DFT results

BaErAuTe3 in Cmcm by r2SCAN+rVV10 -> density 7.85 g/cm³, energy above competing phases -4 meV/atom
Nb₂Ta₂Ti in #139 by DFT (r2SCAN) -> density 11.04 g/cm³, energy above competing phases 51 meV/atom, cohesive energy 6.65 eV/atom, states at Fermi level 1.37 per eV per atom
TiFeBiSrO₆ in #4 by r2SCAN+U -> density 6.67 g/cm³, energy above competing phases 29 meV/atom
Ni₉Hf₂Mg in #123 by DFT (r2SCAN) -> density 10.28 g/cm³, energy above competing phases 35 meV/atom, cohesive energy 5.04 eV/atom, states at Fermi level 0.38 per eV per atom
Zr₆As₂O in #12 by DFT (r2SCAN) -> density 7.11 g/cm³, energy above competing phases 38 meV/atom, cohesive energy 6.06 eV/atom, states at Fermi level 0.54 per eV per atom
Sn₃Fe₂Mn in #65 by DFT (r2SCAN) -> density 7.70 g/cm³, energy above competing phases 43 meV/atom, cohesive energy 3.68 eV/atom, states at Fermi level 0.61 per eV per atom
LaSbS3 in Pnma by r2SCAN+rVV10 -> density 5.09 g/cm³, energy above competing phases 27 meV/atom, cohesive energy 4.65 eV/atom
CdGa2GeN4 in I-42m by DFT (r2SCAN) -> density 6.48 g/cm³, energy above competing phases 47 meV/atom, cohesive energy 4.06 eV/atom